First-principles data

| Compound | Symmetry | System | Method | Specific surface energy [J/m^2] |
|---|---|---|---|---|
| NdNi₂Ge₂(001) surface | I4/mmm, #139 | treated as non-magnetic | r2SCAN | 1.4 |
| Ca₂CuAlO₄(102) surface | P4/mmm, #123 | - | r2SCAN | 1.2 |